Simulation summary

Task: estimate the PBEsol result for Si substituting for As (site 2 of 3) in Ca2Pt3CuAs4 [C222] (1 in 12).
Answer: substitution energy -0.53 eV

Task: estimate the HSE06 result for TiTa₂NbC₄(1 0 0) surface [I-4m2, no. 119] (film thickness 6.6 Å).
Answer: calculated band gap 0.00 eV

Task: estimate the HSE06 result for a neutral vacancy on the titanium sublattice (8-fold site) in ordered TiNiCuIn₀.₅Al₀.₅ [P-4m2, no. 115] (32-atom host supercell).
Answer: density of states within about 0.4 eV of the Fermi level 0.405 states/eV per atom

Task: estimate the PBEsol result for a neutral vacancy on the calcium sublattice (17-fold site) in Ca₃Ag₄Al₇ [P-1, no. 2] (28-atom host supercell).
Answer: density of states within about 0.4 eV of the Fermi level 0.390 states/eV per atom

Q: What does r²SCAN give for LuPd2Si [Pnma]?
A: The volume is 16.9 Å³/atom.

Q: What does r²SCAN give for LaSc₅Al₄ [P4/mmm, no. 123]?
A: The lattice constant a is 3.375 Å and the lattice constant c is 18.84 Å.

Task: estimate the PBEsol result for Ni₅Pt₃Si₄ [I-42m, no. 121].
Answer: volume 13.3 Å³/atom

Task: estimate the optB86b-vdW result for TaMoSi(1 0 0) surface [Pnma, no. 62] (film thickness 10.2 Å) (remark: doubtful: it includes the strain energy of another functional's geometry).
Answer: surface energy 3.32 J/m2

Task: estimate the LDA result for RuRhCoAl(11-20) surface [P3m1, no. 156] (film thickness 5.4 Å).
Answer: net moment 0.57 μB/atom

Q: What does r²SCAN give for Pd6AlCd [P4/mmm]?
A: The volume is 15.3 Å³/atom.

Task: estimate the r2SCAN+rVV10 result for YbNi₄P₂ [P4₂/mnm, no. 136] (remark: doubtful: it includes the strain energy of another functional's geometry).
Answer: energy of formation -0.84 eV/atom

Q: What does HSEsol give for FeCo₃Pd₂(11-20) surface [P3m1, no. 156] (film thickness 5.2 Å)?
A: The net moment is 1.65 μB/atom.

Q: What does HISS give for HfLiAu₃Hg [Cm, no. 8] (remark: doubtful: the cell and its end members may not have kept one structure)?
A: The energy of mixing from HfAu4Hg and HfLi4Hg in the C2/m structure is -137.3 meV/atom.

Q: What does HSE06 give for ScPdIn₂(1 1 0) surface [C2/m, no. 12] (film thickness 6.7 Å)?
A: The calculated band gap is 0.00 eV.

Task: estimate the LDA result for Cd₈PS₅Te₂ [P-42m, no. 111] (far configuration) (remark: doubtful).
Answer: net spin moment of the cell 0.000 μB

Task: estimate the r²SCAN result for alpha-Zr₂N₂S(11-20) surface (film thickness 3.6 Å).
Answer: ionization energy 4.84 eV